When the Si(SH)2⁺ + SH dissociation channel of isolated Si(SH)3⁺ is calculated with ωB97M-V//ωB97X-D3(BJ) (remark: not checked against measurements), the energy change on dissociation at 0 K is 3.94 eV. When the gold-carbon pair (Au(Si)–C(i)) in silicon (charge 0, spin 3/2, about Cs symmetry, nucleus: Si with 4 Si at 2.32 to 2.36 Å, 3.31 Å from the atom with the most spin, mean of 2 alike) is calculated with HSE06 (remark: a state with opposed spins is lower; the ground state is unsure), the site spin magnetisation (Voronoi-cell integration) is 0.052 electrons, the net s-electron spin within the atom's projector augmented-wave sphere is 0.007 electrons, the atomic p spin population ρp (PAW sphere) is 0.020 electrons and the d-orbital spin population in the atom's PAW sphere is 0.001 electrons. We ran PBEsol on rescaled r²SCAN geometries on H migration by the interstitial mechanism in Ag in Fm-3m (remark: the same calculation in r2SCAN missed its lab check on activation energies) and found that its activation barrier for 3D migration neglecting zero-point vibrational energy is 0.26 eV and its 3D diffusion barrier with r2SCAN zero-point correction is 0.32 eV. We ran r²SCAN on an O atom (bonded to 2 In and 1 Ga; 3.08 Å from the defect) at an O vacancy holding one H (charge +1; as H on metal; the missing O was bonded to 2 In and 1 Ga; nearest metals Ga at 1.6 Å, In at 2.2 Å, In at 2.6 Å, In at 3.2 Å and In at 3.6 Å) in amorphous In-Ga-Zn oxide (In:Ga:Zn = 3:1:1) (remark: not checked against measurements; a learned potential made the glass; without the cell's charged background, about 0.2 eV higher per unit of positive charge; with the core hole its sign may differ) and found that its O 1s binding energy shift without final-state effects, relative to the O average in the defect-free film is -0.02 eV and its ΔEB(O 1s, initial state) with respect to the same site in the defect-free cell is 0.03 eV. When near-interfacial V_O in an amorphous SiO2/InGaZnO4 bilayer, both layers amorphous (4.3 Å from interface 2 in a-SiO2, coordinated by 2 Si) is calculated with HSE06 (remark: one site in one model; includes a wider rearrangement of the stack; not converged with the cell's size; this method missed its lab check), the Hubbard U of the defect level, U_eff, with q = +1 as the middle charge state is -3.48 eV. We ran B2GP-PLYP-D3(BJ)//ωB97X-D3(BJ) on gaseous Se(CF3) (name: (trifluoromethyl)selenium) (remark: not checked against measurements) and found that its vertical ionisation energy (VIE) is 10.17 eV, its first adiabatic ionization energy is 9.92 eV, its vertical EA is 2.73 eV, its adiabatic electron affinity Eea is 2.90 eV and its vertical detachment energy of the anion is 3.07 eV. When an added O atom (bonded to 1 Si at 1.59 Å and 1 Hf at 2.06 Å with an angle of 98°; 0.6 Å into the amorphous SiO2 from the interface) at interstitial O (charge -2; 0.6 Å into the amorphous SiO2 from the interface) in a stack of interface model of orthorhombic HfO2(100) on a-SiO2 is calculated with PBEsol ΔSCF on HSE06 geometries (remark: atoms' shifts narrowly missed their lab check; one small model of the interface; includes this model's interface dipole), the core-level O 1s binding-energy shift (relative to the mean line inside the orthorhombic HfO2 without the defect) is -1.00 eV, the initial-state part of the O 1s shift (relative to the mean line inside the orthorhombic HfO2 without the defect) is -1.72 eV and the final-state term of ΔEB(O 1s) relative to the mean EB inside defect-free orthorhombic HfO2 is 0.72 eV. We ran ωB97M-V//PBE0-D3(BJ) on the gas-phase reaction Co(acac)(C2H4)2 + NH3 → Co(NH2)(C2H4)2 + Hacac (acac: acetylacetonato) (remark: not checked against measurements; a ground state's spin is unsure) and found that its enthalpy of reaction at 298 K is 125.5 kJ mol⁻¹, its ΔG_rxn at 298 K and 1 bar is 112 kJ mol⁻¹, its ΔG_rxn at 500 K and 1 bar is 101 kJ mol⁻¹ and its ΔG_rxn at 700 K and 1 bar is 90 kJ mol⁻¹. When the initial uptake of bis(ethylcyclopentadienyl)ruthenium after the inhibitor trimethylamine (100 Pa; a full layer wherever it stays) on adsorbate-free Ru(0001) against non-crystalline Si3N4 with 4.3 NH2 and 4.3 NH per square nanometre (at 10 Pa precursor) is calculated with transition-state theory on rev-vdW-DF2//r²SCAN+rVV10 (no better than guessing on published processes) (remark: this method missed its lab check on sticking probabilities; first steps on ideal surfaces, not a film's selectivity; one patch of a glass that a learned potential made; the slab has a lower form; this approach missed its lab check on selectivity; uptake on Ru(0001) is rough; uptake on Si3N4 is rough), the orders of magnitude by which uptake on Ru(0001) is faster than on Si3N4 at 150 °C is 14.1, the orders of magnitude by which uptake on Ru(0001) is faster than on Si3N4 at 250 °C is 11.4 and the orders of magnitude by which uptake on Ru(0001) is faster than on Si3N4 at 350 °C is 9.5. We ran transition-state theory on ωB97M-V//r²SCAN+rVV10 on the reaction O-H* + SiH3Me → O-SiH2Me* + H2 (SiH3Me = methylsilane) on amorphous Al2O3 with 7.2 OH per nm² (1.11 nm² cell, gas at 10 Pa) (remark: r2SCAN+rVV10 missed its lab check on sticking probabilities; a higher saddle may lie on the way; includes a surface proton's move; one patch of a glass that a learned potential made; other bonds change too; the slab has a lower form) and found that its log10 of net reaction events per site per second at 150 °C, disregarding competing reactions is -5.3, its log10 of net reaction events per site per second at 250 °C, disregarding competing reactions is -4.4, its log10 of net reaction events per site per second at 350 °C, disregarding competing reactions is -3.9 and its log10 of net reaction events per site per second at 450 °C, disregarding competing reactions is -3.4. We ran B3LYP-D4/C-PCM on the first intermediate in the aqueous cleavage of the Al-O bond of Al(OH)2(H2O)-OSi(OH)3 (a cluster model of a silicate of Al) by acetic acid (3 further explicit waters, etchant at 1 mol/L, a path on which the metal first binds the new group; at this point: with the bond whole and a new group other than water on the metal) and found that its Al–O distance to the leaving group is 1.757 Å. When a C atom (bonded to H, N and 2 C; one of 2 alike) of gaseous di-sec-butylamine (HNsBu2) (free gas-phase molecule) is calculated with HSE06 ΔSCF on r²SCAN+rVV10 geometries, the C 1s core ionization energy (vacuum-level reference, calibrated using one measured peak) is 291.03 eV and the C 1s binding energy shift relative to C bonded to 4 H in gas-phase CH4 is 0.19 eV. When an O vacancy with added H near the interface of SiO2 on Si(001) (model 2) (0.8 Å into the Si from interface 1) is calculated with r²SCAN (remark: one site in one model; not checked against measurements), the binding energy relative to an isolated H atom with the Fermi level at the Si valence band maximum (positive = bound) is 2.00 eV. When an O atom (bonded to 2 In, 1 Ga and 1 Zn; 2.68 Å from the defect) at an O vacancy (charge +2; the missing O was bonded to 2 In, 1 Ga and 1 Zn; nearest metals In at 2.0 Å, Zn at 2.2 Å, Ga at 2.3 Å, In at 2.7 Å and Zn at 3.3 Å) in amorphous In-Ga-Zn oxide (In:Ga:Zn = 1:3:6) is calculated with r²SCAN (remark: such values missed their lab check; a learned potential made the glass; includes a lasting rearrangement of the glass), the nuclear quadrupole coupling constant C_Q of ¹⁷O is -2.91 MHz and the quadrupolar asymmetry is 0.78. We ran PBE0-D3(BJ) on gaseous Si(vinyl)(NMe2)3 and found that its Si-L bond length (L bound through C) is 1.865 Å, its Si-L bond length (L bound through N) is 1.720 Å, its IAO atomic charge at the Si centre is 1.41 e and its net Bader charge on the Si center is 3.09 e. When the reaction cyclo[C(C(CH3)2)CHCHC(CH3)CHCH]* → cyclo[C(C(CH2)(CH3))CHCHC(CH3)CHCH]* + H* on Ru(10-11) is calculated with r²SCAN+rVV10//rev-vdW-DF2 (remark: not checked against measurements), the reaction energy with each species adsorbed separately is -0.76 eV. When the ligand transfer F* + AlCl3 → Cl* + AlFCl2, which hands Cl to a top Zn atom (originally bonded to 4 F and 1 O) on fluorine-passivated wurtzite ZnO(10-10) with 11.9 fluorine atoms per nm² (1.34 nm² surface cell) is calculated with ωB97M-V//r²SCAN+rVV10 (remark: not checked against measurements; a ligand has nearly transferred in the adsorbed state; the surface is metastable, as it has a lower form), the adsorption energy E_ads prior to reaction, with negative values for exothermic adsorption is -2.16 eV. We ran rev-vdW-DF2 on r²SCAN+rVV10 geometries on Rh adatom on free-standing 1H-MoTe2 monolayer with a Mo monovacancy (remark: not checked against measurements; a trap on the path costs more to leave; leaving the opening costs more) and found that its penetration barrier through the sheet from the landing site is 0.55 eV. When the gas-phase ion-pair formation e⁻ + OSiMe3 → SiMe3⁺ + O⁻ + e⁻ (parent molecule: trimethylsiloxyl radical) is calculated with CCSD(T)//ωB97X-D3(BJ) (remark: not checked against measurements), the thermochemical reaction threshold ΔE(0 K) is 9.76 eV. We ran RPBE//r²SCAN+rVV10 on H2 adsorbed on a full inhibitor layer of pyrrole (bound by pyrrole → C4H4N* + ½ H2; 4.0 per nm²) on clean Cu(111) (1.48 nm² supercell) (remark: r2SCAN+rVV10 missed its lab check on layers' densities and losses) and found that its adsorption energy for molecular (undissociated) adsorption, negative if favorable is 0.03 eV. We ran LAK on a Mo(110)/a-SiO2/Mo(110) sandwich structure with 1.8 additional oxygen atoms per square nanometre (remark: one small model of the interface) and found that its excess Bader electrons on the electrode per unit interface area is -4.83 per nm². We ran HSE06 on r²SCAN+rVV10 geometries on polar o-HfO2 with 3.12% of the cations replaced by Ba and 1.56% of the O sites left vacant as compensation (lattice-matched to the polar phase's (001) plane under -3% biaxial strain, own minimum-energy orientation, cation disorder from a single Hf31BaO63 SQS) (remark: not checked against measurements) and found that its top of the occupied states relative to that of the polar orthorhombic Pca2_1 film, anion-aligned is -0.14 eV and its CBM relative to the polar Pca21 film's CBM, anion-aligned is -0.14 eV. We ran r²SCAN on an In atom (bonded to 6 O; 2.77 Å from the defect) at an O vacancy holding two H (charge +2; as one H on metal and a hydroxyl; the missing O was bonded to 1 In, 1 Ga and 1 Zn; nearest metals Ga at 1.8 Å, Zn at 2.1 Å, In at 2.1 Å, Ga at 3.0 Å and Zn at 3.6 Å) in amorphous phase of In-Ga-Zn-O with 2:1:1 cation stoichiometry (remark: not checked against measurements; a learned potential made the glass; includes a lasting rearrangement of the glass; without the cell's charged background, about 0.2 eV higher per unit of positive charge; with the core hole its sign may differ) and found that its In 1s binding energy shift without final-state effects, relative to the In average in the defect-free film is 0.24 eV and its ΔEB(In 1s, initial state) with respect to the same site in the defect-free cell is 0.15 eV. When single Rh atom on suspended 1H-MoS2 monolayer with a nearest opposite-face pair of S vacancies at 2% biaxial tension is calculated with rev-vdW-DF2 on r²SCAN+rVV10 geometries (remark: the same calculation in r2SCAN+rVV10 missed its lab check), the E_bind at the most favourable binding site, free-atom reference, positive when bound is 5.09 eV, the saddle-point energy for permeation relative to the free atom is -3.65 eV, the ΔE_min (ref. adatom on pristine sheet) is -1.70 eV and the energy change from an adatom on the pristine sheet to the transition state for crossing the sheet is -0.26 eV. We ran r²SCAN+rVV10//rev-vdW-DF2 on the reaction Rh(acac)* + O* → Rh(CH3C(O)CHC(CH2)O)* + OH* on Rh(111) (acac: acetylacetonate) (remark: this method puts whole depositions too far uphill; the slab's lower magnetic state isn't used) and found that its reaction energy with each species adsorbed separately is -0.41 eV. When a free-standing 1.27 nm diameter [2-1-10] nanowire of Co in P63/mmc (30 atoms per repeat) is calculated with r²SCAN on rescaled PBEsol geometries (remark: not checked against measurements), the formation energy per atom relative to the parent bulk crystal at 0 K is 0.537 eV/atom and the excess energy normalized by the nominal surface area at 0 K is 2.59 J/m². We ran HSE06 on substitutional lanthanum on the aluminum site (LaAl) in YAG (YAG) (Wyckoff 16a site, 6-fold coordinated by O, mean neighbour distance 1.92 Å) (remark: this charge state isn't settled) and found that its r_min(La–O), charge state q = +2 is 2.27 Å, its displacement of La from the lattice site in charge state +2 is 0.16 Å, its r_min(La–O), charge state q = +1 is 2.27 Å, its displacement of La from the lattice site in charge state +1 is 0.18 Å, its r_min(La–O), charge state q = 0 is 2.29 Å and its displacement of La from the lattice site in charge state 0 is 0.00 Å. When a Ga vacancy near the interface of Al2O3 on GaN(0001) (4.2 Å into GaN from interface 2, N-polarity (000-1) face of GaN touching Al2O3, 4 bonds to N) is calculated with HSE06 (remark: one site in one model; the defect moves or rebonds away from this site; this method missed its lab check), the isotropic part of the 14N hyperfine tensor at the atom with the largest spin, charge state +2 is 52.9 MHz. When the aqueous cleavage of the Al-O bond of [AlF2(H2O)3-OH2]⁺ by water (neat H₂O, water-exchange pathway, 3 added explicit H₂O) is calculated with PBE0-D3(BJ)/SMD//B3LYP-D4 (remark: this method missed its lab check), the Gibbs free energy of the reactant complex relative to the separated reactants at 25 °C is -11.4 kJ mol⁻¹, the Gibbs free energy of activation for Al–O bond cleavage at 25 °C relative to the separated reactants is 18.9 kJ mol⁻¹ and the free energy of the product complex with respect to the isolated reactants at 25 °C is -11.5 kJ mol⁻¹. We ran PBE0-D3(BJ)/SMD//B3LYP-D4 on the aqueous cleavage of the Si-O bond of Si(OH)2F-OSi(OH)3 (a cluster model of SiO2) by water (helped by NH4⁺) (extra explicit waters: 3, etchant: 1 M, mechanism: associative) (remark: this method missed its lab check; the change with temperature is unreliable) and found that its common logarithm of the transition-state theory (TST) rate per bond per second in 1 molar etchant at 80 °C is 2.6. When an N atom (bonded to C and N, and to Mo of the surface) of intact adsorbed 1,2,4-triazole on Mo(110) surface with a 1/2 ML (2×1) oxygen overlayer in threefold sites (surface coverage 0.89 nm⁻²) is calculated with r²SCAN on r²SCAN+rVV10 geometries, the atoms-in-molecules (AIM) charge on N in the ground state is -0.83 e, the Q_Bader of N (final state, incl. core-hole charge) is -0.85 e and the screening electrons gained by the adsorbate with the core hole (Bader count, which overstates charge transfer) is 0.65. We ran GGA-PBEsol on perovskite CaSnO3 (stress-free, space group Pnma, pseudocubic axes a ≤ b ≤ c) (remark: the same calculation in PBEsol on the r2SCAN+rVV10 structure missed its lab check) and found that its ion-clamped dielectric constant in the a direction is 4.37, its ε∞ (E ∥ b) is 4.41 and its ε∞ (E ∥ c) is 4.41.